{"formula": "tetragonal CuPSe2Tl2", "sg": "I-4m2", "xc": "vdW-DF3-opt1", "E_f [eV atom⁻¹]": 0.0}